sulfur dibromide in Cc, no. 9 by r2SCAN+rVV10 -> lowest optical vibration at Γ 20 cm⁻¹, highest vibration at Γ, with the longitudinal shift 390 cm⁻¹